{"formula": "InN (indium nitride)", "sg": "P-6m2", "xc": "r2SCAN", "remark": "doubtful: the cell is unstable against strain in DFT", "elastic constant C11 [GPa]": 309.6, "elastic constant C12 [GPa]": 105.3, "elastic constant C13 [GPa]": 28.78, "elastic constant C33 [GPa]": 535.6, "elastic constant C44 [GPa]": -38.28}
{"formula": "Na3VSSe3", "sg": "R3m", "xc": "PET-OMat-S+D3(BJ) (machine-learned potential)", "elastic constant C11 [GPa]": 9.96, "elastic constant C12 [GPa]": 5.45, "elastic constant C13 [GPa]": 9.55, "elastic constant C33 [GPa]": 14.73, "elastic constant C44 [GPa]": 6.27}